DFT results

At the PBE0-1/3 level, tetragonal ordered In0.75Ga0.25Sb (I-42m, #121) shows a calculated band gap of 1.43 eV.
According to DD-r²SCANH, wurtzite AlN (P63mc) (-0.8% biaxial strain in the (11-20) plane) has a calculated band gap of 6.63 eV. As measured, unstrained AlN (2H, P63mc) has a band gap of 6.2 eV (direct).
At the LDA level, Na3InI2Cl4 (P-1) (+2% biaxial strain in the (001) plane) shows a calculated band gap of 1.81 eV.
At the evGW0@PBEsol level, Li2ClI (I-42d) (+3% biaxial strain in the (001) plane) shows a calculated band gap of 6.75 eV.
According to sX-LDA, trigonal HgPbS2 (P-3m1, #164) has a calculated band gap of 0.30 eV.
At the LDA level, orthorhombic Al2Ga2PAs3 (Amm2, #38) shows a calculated band gap of 1.02 eV.
At the MS0 level, rhombohedral BSiSbN4 (R3, #146) shows a calculated band gap of 2.84 eV.
At the optB88-vdW level, Mg2CdHg4Te7 (R3m) shows a calculated band gap of 0.00 eV.
At the PBEsol level, cubic CrNb3C4 (Pm-3m, #221) ((001) biaxial strain, ε∥ = +2%, ε⊥ = 0) shows a calculated band gap of 0.00 eV.
At the MGGAC level, CoPdGe4 (R-3m) (-2% biaxial strain in the (0001) plane) shows a calculated band gap of 0.00 eV.
At the HSE12s level, monoclinic ordered Si0.5Ge0.25Sn0.25 (Cm, #8) (uniaxial [010] strain of -0.5%) shows a calculated band gap of 0.31 eV.
At the HISS level, monoclinic SnCdAg2SeS3 (Pm, #6) (remark: doubtful: this method may have relaxed the cell to another structure than the given one) shows a calculated band gap of 0.72 eV.